crystal	case	method	remark	result
α-cristobalite SiO$_2$(101) surface with 4.9 single silanols/nm²	etch step (*CH2)2(*O)SiF + H(g) → (*CH2)2SiF• + *OH (H• breaking the Si-O back bond, from the O side; CH2 in place of two of the site's O neighbours), 1.63 nm² surface cell	transition-state theory on rev-vdW-DF2//r²SCAN+rVV10	r2SCAN+rVV10 missed its lab check on barriers; a lower path may exist; semilocal DFT tends to lower or remove radicals' barriers	log10(r/s⁻¹) for barrier crossing per vacant site from the gas at 1 Torr and 25 °C -17.1; log10(r/s⁻¹) for barrier crossing per vacant site from the gas at 1 Torr and 250 °C -7.5; log10(r/s⁻¹) for barrier crossing per vacant site from the gas at 1 Torr and 600 °C -2.4
otherwise H-covered Si(110)	band of the bend of SiH bonded to three Si (2 modes per cell) at the reacting site before the step Cl* + H* → HCl(g) (at two top atoms that face each other across a trough (Ge-Cl and Ge-H)), 1.3 nm² cell	DFT-PBEsol	not checked against measurements	IR band intensity per simulation cell (electric field along the surface normal) 1.1 km/mol
an extra Si atom in amorphous TaC	relaxed from the largest voids, mean over sites	RPBE on r²SCAN geometries	not checked against measurements; a learned potential made the glass; the glass settled further at some sites; an estimate, as the glass settled further at some sites	formation energy in the Si-rich limit (bulk Si reference) 0.32 eV
gas-phase ion-pair formation e⁻ + Pt(C2Me2)(CO)2 → Pt(C2Me2)(CO)⁻ + CO⁺ + e⁻	C2Me2: 2-butyne	PBE0-D3(BJ)//ωB97X-D3(BJ)	not checked against measurements	thermochemical onset at 0 K 14.69 eV
amorphous mixed oxide of indium, gallium and zinc in the atomic proportions 5:1:3	O atom (bonded to 3 In and 1 Ga; to 2 In and 1 Ga without the defect; 3.03 Å from the defect) at interstitial H (charge -1; as H on metal; nearest metals Zn at 1.7 Å, In at 1.9 Å, Zn at 2.5 Å, Ga at 2.9 Å and In at 3.2 Å)	DFT-r2SCAN	not checked against measurements; a learned potential made the glass; usually not the lowest form at this charge; without the cell's charged background, about 0.2 eV higher per unit of positive charge; with the core hole its sign may differ	initial-state O 1s binding energy relative to the average for oxygen in the defect-free film 0.15 eV; change in the atom's initial-state O 1s binding energy on introducing the defect -0.02 eV
amorphous In-Ga-Zn oxide (In:Ga:Zn = 3:1:1)	O atom (bonded to 1 In and 2 Ga; to 2 In and 2 Ga without the defect; 3.05 Å from the defect) at an O vacancy holding one H (charge +1; as H on metal; the missing O was bonded to 2 In and 1 Ga; nearest metals Ga at 1.8 Å, In at 2.1 Å, In at 2.6 Å, In at 3.2 Å and In at 3.7 Å)	LAK on r²SCAN geometries	such values missed their lab check; a learned potential made the glass	C_Q (e²qQ/h) of ¹⁷O 4.75 MHz
uncharged 180° domain wall in an SnS-type monolayer of Ge2SSe (Ge and S above, Ge and Se below)	walls begun at an upper-metal row, 6 cells per period with two walls	r²SCAN+rVV10	not checked against measurements; the wall may be at a saddle, and functionals differ widely	DW energy E$_{DW}$ (negative if the striped state is preferred) 217.98 meV/Å; maximum polar displacement between domain walls normalized to the single-domain value 1.08
β-Si3N4(0001) with 6.0 NH2 and 6.0 NH per nm²	band of the skeletal bend at C bonded to three C and Ru (the higher in wavenumber of 2 such; one mode per cell) at the reacting site after the step N-H* + Ru(EtCp)(dmpd) → N-Ru(EtCp)* + Hdmpd (dmpd = 2,4-dimethylpentadienyl), 1.5 nm² cell	DFT-PBEsol	not checked against measurements; the product may have lower forms	IR band intensity per simulation cell (electric field along the surface normal) 2.5 km/mol
aqueous W-O scission with H$_3$PO$_4$ as the etching species (WO$_2$(OH)-OWO$_2$OH cluster for WO$_3$)	without additional explicit water molecules, etchant 1 mol L⁻¹, route in which the metal binds the incoming group first	B3LYP-D4/C-PCM	this method missed its lab check; rough, as its top isn't a saddle; the metal has fewer neighbors than in many solids, so may react far more easily than its film; the metal may hold too few waters; ωB97M-V's barriers on metals are below measured ones; forms with a further bridge, which can be much lower, were left out	ΔG at 25 °C from the lower to the upper of the two points defining the ωB97M-V barrier 20.6 kJ mol⁻¹
SiMe3(NMe2) adsorbed on bare monoclinic ZrO2(001)	molecularly adsorbed at 0.93 per nm²	RPBE-D3//r²SCAN+rVV10	not checked against measurements; the surface is metastable, as it has a lower form; a bond of the surface opens	energy of adsorption, negative when adsorption is favorable -1.40 eV
reaction Ni(iPr-dad)2* → Ni(iPr-dad)* + iPr-dad* on Ni/Si-terminated NiSi(111) precovered with 3.9 CH3 per nm²	1.54 nm² cell, iPr-dad: 1,4-diisopropyl-1,4-diazabutadiene	harmonic transition-state theory on RPBE//rev-vdW-DF2	DFT didn't follow the whole path; may be too fast, as any rise to the separated fragments isn't counted	log10(reaction probability per collision from the gas) at 300 °C, site blocking by the layer ignored -37.8
amorphous In-Ga-Zn oxide (In:Ga:Zn = 1:4:1)	In atom (bonded to 5 O at 2.05 to 2.19 Å), defect-free, quenched sample 8	DFT-r2SCAN	such values missed their lab check, which had only other elements; a learned potential made the glass	QCC C_Q for In-115 200 MHz; asymmetry parameter η of the electric field gradient tensor 0.18